DFT results

[r2SCAN+U+rVV10] orthorhombic FeOCl (Pmmn): largest spin moment within a sphere = 3.89 μB
[r2SCAN] Sr5GaGe2 (I4/mcm): largest spin moment within a sphere = 0.46 μB